Calculated properties

formula	case	functional	remark	orders of magnitude by which uptake on Mo(110) is faster than on HfO2 at 250 °C
bare molybdenum(110) versus amorphous HfO2, OH coverage 6.7 nm⁻²	initial uptake of MoCl5 after the inhibitor (dimethylamino)trimethylsilane (100 Pa; a full layer wherever it stays), precursor at 10 Pa	transition-state theory on r²SCAN+rVV10 (no better than guessing on published processes)	this method missed its lab check on sticking probabilities; first steps on ideal surfaces, not a film's selectivity; one patch of a glass that a learned potential made; this approach missed its lab check on selectivity; uptake on Mo(110) may be too high	5.5